DFT results

CdSn4Se5 (space group I4/m), (100) surface, 4.7 Å film by DFT-PBEsol (remark: doubtful) -> work function 4.27 eV
Fe2CoPdNi2, (100) film, about 11 Å thick (on the ordered crystal's own axes), with Ir for the outermost Ni by hybrid DFT (HSE06) -> work function 4.64 eV
PTe2Y3(10-10) (space group P-3m1, No. 164), film 7.1 angstroms in thickness by hybrid DFT (HSE06) -> work function 3.60 eV
Pd3Ti(100) (space group I4/mmm, No. 139), film 9.7 angstroms in thickness by DFT-PBEsol -> work function 4.57 eV
Al3Ni2Rh(101) (space group P4/mmm, No. 123), film 13.8 angstroms in thickness by DFT (r2SCAN) -> work function 4.32 eV
Au4YZn3(10-10) (space group R-3m, No. 166), film 6.4 angstroms in thickness by DFT (r2SCAN) -> work function 4.18 eV
LiPdScSn(110) (space group F-43m, No. 216), film 6.8 angstroms in thickness by r2SCAN+D3(BJ) -> work function 2.89 eV
AgGeSc(11-20) (space group P-6m2, No. 187), film 6.5 angstroms in thickness by DFT (r2SCAN) -> work function 4.24 eV
MoSe4Ti, As_Se center (next to 1 Mo and 2 Ti) in a sheet, doped with 12.5% arsenic by HSEsol (remark: doubtful) -> work function 5.67 eV
Ti2Ta2Zn (space group Fmmm), (100) surface, 3.5 Å film by DFT (LDA) -> work function 3.79 eV
NiZn3Zr4(110) (space group P4/mmm, No. 123), film 11.5 angstroms in thickness by hybrid DFT (HSE06) -> work function 4.10 eV
Sc4CNO2 (space group I4/mmm), (100) surface, 9.0 Å film by MS1 -> work function 2.14 eV
Au5Pd4, thin film exposing the (001) face, approximately 12 Å thick, {100} in cubic notation, with zinc replacing the outermost gold by hybrid DFT (HSE06) (remark: doubtful) -> work function 4.66 eV
Pd3W, thin film exposing the (100) face, ~9 Å thick ({0001} of the parent hexagonal lattice), outermost Pd replaced by Au by DFT (r2SCAN) -> work function 5.17 eV
GeNi3Si2(001) (space group P21/m, No. 11), film 7.9 angstroms in thickness by DFT-PBEsol -> work function 4.70 eV
Pd2Ni6N, (111) film, about 8 Å thick (on the ordered crystal's own axes), with Cu for the outermost Ni by hybrid DFT (HSE06) (remark: doubtful) -> work function 4.72 eV